According to r2SCAN+rVV10, an unsupported 8-cation-layer (111) slab cleaved from ferroelectric o-Hf0.5Zr0.5O2 (Pca21) (polar axis c, Hf and Zr in alternate planes, in-plane lattice relaxed, with areas as cut, bare) (remark: this method missed its lab check) has a cation layer 1–2 spacing change vs. bulk (layer 1 at the positive polar face) of 0.8 %, a cation layer 2–3 spacing change vs. bulk (layer 1 at the positive polar face) of 1.1 %, a cation layer 3–4 spacing change vs. bulk (layer 1 at the positive polar face) of 1.1 %, a cation layer 4–5 spacing change vs. bulk (layer 1 at the positive polar face) of 1.2 %, a cation layer 5–6 spacing change vs. bulk (layer 1 at the positive polar face) of 1.2 % and a cation layer 6–7 spacing change vs. bulk (layer 1 at the positive polar face) of 1.1 %.
At the r2SCAN+rVV10 level, a freestanding (001)-oriented tetragonal HfO2 (P42/nmc) thin film with a thickness of 4 cation layers (Miller indices referred to a 3.6 × 3.6 × 5.2 Å cell, clean surface) (remark: this method missed its lab check; it may have no barrier to the lower form; only metastable) shows an expansion (+) or contraction (−) of the 1–2 cation layer spacing relative to bulk (numbering starts at the outermost layer, both faces averaged) of 1.9 % and an expansion (+) or contraction (−) of the 2–3 cation layer spacing relative to bulk (numbering starts at the outermost layer, both faces averaged) of 1.5 %.
At the r2SCAN+rVV10 level, a free-standing (110) film of 8 cation layers cut from polar orthorhombic (Pca21) ZrO2 (polar axis c, with 2 × (O replaced by 2 F) on each face per 37 Å² cell) (remark: not checked against measurements) shows an expansion (+) or contraction (−) of the 1–2 cation layer spacing relative to bulk (numbering starts at the outermost layer, both faces averaged) of 4.0 %, an expansion (+) or contraction (−) of the 2–3 cation layer spacing relative to bulk (numbering starts at the outermost layer, both faces averaged) of -1.6 %, an expansion (+) or contraction (−) of the 3–4 cation layer spacing relative to bulk (numbering starts at the outermost layer, both faces averaged) of 2.6 % and an expansion (+) or contraction (−) of the 4–5 cation layer spacing relative to bulk (numbering starts at the outermost layer, both faces averaged) of -1.1 %.